Calculated properties

LiCeCuP2 [P3m1] by r2SCAN → field gradient Vzz (Li) 0.014 ×10²¹ V/m², field gradient's asymmetry (Li) 0.00, quadrupole coupling size (Li) 0.013 MHz, highest NQR line (Li) 0.007 MHz, field gradient Vzz (Cu) -0.076 ×10²¹ V/m², field gradient's asymmetry (Cu) 0.00
ScAg2 [I4/mmm] by r2SCAN → interband ε2 (0.5 eV) 11, interband ε2 (0.75 eV) 11, interband ε2 (1 eV) 15, interband ε2 (1.25 eV) 21, interband ε2 (1.5 eV) 17, interband ε2 (2 eV) 19
ZnCm2Po2O6(SO4)2 [P-1] by r2SCAN → volume 14.1 Å³/atom
Mg4CuAg [I422] by r2SCAN → nearest neighbours (Cu–Ag) 2.71 Å, nearest neighbours (Mg–Cu) 2.78 Å
Y2HfCo2 [Immm] by r2SCAN → sizes of spin moments (with spin-orbit coupling, Co) 0.82 μB
FrTl2Cl3 [I4/mmm] by r²SCAN+rVV10 → hole mass (in the ab plane) 0.75 m_e, hole mass (along c) 2.2 m_e
RbNiRhF6 [P312] by r²SCAN+U → electron mass (in the ab plane) 17 m_e, electron mass (along c) 25 m_e
Ag3Cu2Se4 [P-1] by r2SCAN → nearest neighbours (Cu–Se) 2.42 Å, nearest neighbours (Ag–Se) 2.58 Å
ThAu2Ge2 [I4/mmm] by r2SCAN → density 12.5 g/cm³
La2RuIr3Si4 [P-4m2] by r2SCAN → bulk modulus 150 GPa
K2InPu3O12 [C2] by r2SCAN → magnetisation 0.18 T
PtIn [P63/mmc] by r2SCAN → wavelength (dip in reflectance) 470 nm, reflectance (dip in reflectance) 47 %